Computed values

| Crystal | System | Theory | Remark | Result |
|---|---|---|---|---|
| N(Ga)2(Al) dangling-bond defect near the interfaces of SiO$_{2}$ with the polar faces of Al$_{0.25}$Ga$_{0.75}$N | 0.8 Å into the Al0.25Ga0.75N from interface 2, the N face, (000-1), of Al0.25Ga0.75N against SiO2, total charge 0, reaction: N• + H2 → N-H + H | HISS | one path at one site in one model; the start is hardly a minimum; the reactants have a lower arrangement; not checked against measurements | initial-state energy relative to the isolated neutral dangling bond and gas-phase H$_{2}$ 0.59 eV |
| a Si dangling bond (backed by three O) near the interface of SiO2 on Si(110) | 4.3 Å into the amorphous SiO2 from interface 2, total charge 0, reaction: Si• + H2 → Si-H + H | HSE06 | one path at one site in one model; the reactants have a lower arrangement; this method missed its lab check | initial-state energy relative to the isolated neutral dangling bond and gas-phase H$_{2}$ 0.38 eV |
| Ge dangling bond with mixed back-bonding (two Si, one Ge) near SiO$_{2}$-covered relaxed Si$_{0.75}$Ge$_{0.25}$(001) | 0.9 Å into the Si0.75Ge0.25 from interface 1, total charge 0, reaction: Ge• + H2 → Ge-H + H | HSE06 | one path at one site in one model; the released atom ends up bonded, not free; an end point may not be fully relaxed; this method missed its lab check | initial-state energy relative to the isolated neutral dangling bond and gas-phase H$_{2}$ 0.06 eV; transition-state energy relative to the isolated neutral dangling bond and gas-phase H$_{2}$ 1.30 eV; energy of the reaction-path end point relative to the neutral dangling bond and H$_{2}$ at infinite separation 0.82 eV; reaction energy from isolated reactants to isolated products 1.27 eV |
| near-interface Si dangling bond with three N back-bonds at Si$_{3}$N$_{4}$ on both polar faces of Al$_{0.25}$Ga$_{0.75}$N | 1.0 Å into the amorphous Si3N4 from interface 2, the N face, (000-1), of Al0.25Ga0.75N against Si3N4, total charge 0, reaction: Si• + H2 → Si-H + H | RPBE | one path at one site in one model; not checked against measurements | initial-state energy relative to the isolated neutral dangling bond and gas-phase H$_{2}$ 0.49 eV; transition-state energy relative to the isolated neutral dangling bond and gas-phase H$_{2}$ 1.13 eV; reaction energy from isolated reactants to isolated products 0.87 eV |
| near-interface N dangling bond back-bonded to two Si for Si$_{3}$N$_{4}$ on Si(001) | 0.4 Å into the Si from interface 1, total charge 0, reaction: N• + H2 → N-H + H | r²SCAN | one path at one site in one model; the released atom ends up bonded, not free; the reactants have a lower arrangement; not checked against measurements | initial-state energy relative to the isolated neutral dangling bond and gas-phase H$_{2}$ 0.76 eV |
| a Si dangling bond (backed by two Si and one O) near the interface of La-doped HfO2/SiO2 on Si(001) | 0.5 Å into the Si from interface 1, the upper (001) face of Si against SiO2, total charge 0, reaction: Si• + H2 → Si-H + H | RPBE | one path at one site in one model; the released atom ends up bonded, not free; may include a change elsewhere in the stack; the same calculation in HSE06 missed its lab check | initial-state energy relative to the isolated neutral dangling bond and gas-phase H$_{2}$ 0.15 eV; transition-state energy relative to the isolated neutral dangling bond and gas-phase H$_{2}$ 1.19 eV; reaction energy from isolated reactants to isolated products 1.11 eV |
| C dangling bond back-bonded to three Si atoms near the interface of SiO$_{2}$ on the polar faces of 4H-SiC (model 2) | 0.8 Å into the 4H-SiC from interface 2, the C face, (000-1), of 4H-SiC against SiO2, total charge 0, reaction: C• + H2 → C-H + H | HISS | one path at one site in one model; the same calculation in HSE06 missed its lab check | initial-state energy relative to the isolated neutral dangling bond and gas-phase H$_{2}$ 0.12 eV; transition-state energy relative to the isolated neutral dangling bond and gas-phase H$_{2}$ 0.61 eV; energy of the reaction-path end point relative to the neutral dangling bond and H$_{2}$ at infinite separation 0.08 eV; reaction energy from isolated reactants to isolated products 0.01 eV |